Within PBEsol, delafossite AgTaN2 (R-3m) (+1% biaxial strain in the (11-20) plane, other dimensions held) is found to have a direction-averaged hole mass m_h (harmonic mean) of 0.330 m₀.
orthorhombic tridymite (silicon(IV) oxide) (#20) (+4.5% uniaxial strain along [010]) was studied in PBE+D4 (remark: doubtful), where its direction-averaged hole mass m_h (harmonic mean) equals 2.303 m₀.
Within PBE, Hf3ZrO8 (Amm2) (-1.6% uniaxial strain along [100]) (remark: doubtful) is found to have a direction-averaged hole mass m_h (harmonic mean) of 1.181 m₀.
yttrium indium aluminum nitride (Y2In3AlN6) (#8) was studied in mBJ, where its direction-averaged hole mass m_h (harmonic mean) equals 0.802 m₀.